First-principles data

[PBE0-D4//rev-vdW-DF2] sublimation 1/2 Al2(StBu)6(s) → AlC12H27S3(g), molecular crystal, space group P-1, 1 formula unit per primitive cell, an ordered model of a disordered crystal (remark: the same calculation in rev-vdW-DF2 missed its lab check on differences between like compounds): static sublimation energy (no vibrations) = 162.4 kJ/mol, sublimation enthalpy at 298 K (estimated as the static energy minus 2RT) = 157.5 kJ/mol
[rev-vdW-DF2] solid Zr(C16H34N2O2)(OiPr)2 (C16H34N2O2 has SMILES CN(CCN(C)CC([O-])C(C)(C)C)CC([O-])C(C)(C)C), molecular crystal, space group P-1, 2 formula units per primitive cell, hypothetical packing copied from the Ti analogue (remark: this method missed its lab check on differences between like compounds; this functional's sublimation energies depend on the pseudopotentials): static sublimation energy (no vibrations) = 138.6 kJ/mol, sublimation enthalpy at 298 K (estimated as the static energy minus 2RT) = 133.6 kJ/mol, energy to separate the crystal into unrelaxed molecules = 146.7 kJ/mol, energy change of a free molecule on relaxing from its shape in the crystal = -8.1 kJ/mol
[PBE0-D4//rev-vdW-DF2] the sublimation 1/2 Zn2(S2CNEt2)2(Et)2(s) → ZnC7H15NS2(g), molecular crystal, space group P21/c, 2 formula units per primitive cell (remark: the same calculation in rev-vdW-DF2 missed its lab check on differences between like compounds): static sublimation energy (no vibrations) = 117.6 kJ/mol, sublimation enthalpy at 298 K = 114.1 kJ/mol
[rev-vdW-DF2] solid Ru(C12H12) (C12H12 has SMILES c1c[cH-]c(CCc2ccc[cH-]2)c1), molecular crystal, space group Pbca, 8 formula units per primitive cell, hypothetical packing copied from the Fe analogue (remark: this method missed its lab check on differences between like compounds; this functional's sublimation energies depend on the pseudopotentials): static sublimation energy (no vibrations) = 92.6 kJ/mol, sublimation enthalpy at 298 K (estimated as the static energy minus 2RT) = 87.7 kJ/mol, energy to separate the crystal into unrelaxed molecules = 94.3 kJ/mol, energy change of a free molecule on relaxing from its shape in the crystal = -1.6 kJ/mol
[r2SCAN+rVV10//rev-vdW-DF2] sublimation Ga2(OtBu)6(s) → Ga2(OtBu)6(g), molecular crystal, space group P-1, 1 formula unit per primitive cell, hypothetical packing copied from the In analogue, an ordered model of a disordered crystal (remark: the same calculation in rev-vdW-DF2 missed its lab check on differences between like compounds): static sublimation energy (no vibrations) = 145.5 kJ/mol, sublimation enthalpy at 298 K = 142.1 kJ/mol
[r2SCAN+rVV10//rev-vdW-DF2] sublimation 1/3 In3(C2H6Sb)3(Me)6(s) → InC4H12Sb(g) (C2H6Sb has SMILES [CH3][Sb-][CH3]), molecular crystal, space group P21/c, 4 formula units per primitive cell (remark: the same calculation in rev-vdW-DF2 missed its lab check on differences between like compounds): static sublimation energy (no vibrations) = 144.7 kJ/mol, sublimation enthalpy at 298 K = 137.6 kJ/mol
[rev-vdW-DF2] solid Ti(C8H11)Br3 (C8H11 has SMILES Cc1cc[c-](C)c1C), molecular crystal, space group P-1, 2 formula units per primitive cell (remark: this method missed its lab check on differences between like compounds; this functional's sublimation energies depend on the pseudopotentials): static sublimation energy (no vibrations) = 107.3 kJ/mol, sublimation enthalpy at 298 K = 103.2 kJ/mol, energy to separate the crystal into unrelaxed molecules = 109.8 kJ/mol, energy change of a free molecule on relaxing from its shape in the crystal = -2.5 kJ/mol
[PBE0-D4//rev-vdW-DF2] solid Ni(C12H28NP2Te)2 (C12H28NP2Te has SMILES CC(C)P(N=P([Te-])(C(C)C)C(C)C)C(C)C), molecular crystal, space group P-1, 1 formula unit per primitive cell (remark: the same calculation in rev-vdW-DF2 missed its lab check on differences between like compounds): static sublimation energy (no vibrations) = 169.2 kJ/mol, sublimation enthalpy at 298 K = 165.8 kJ/mol, D4 dispersion part of the static sublimation energy = 197.6 kJ/mol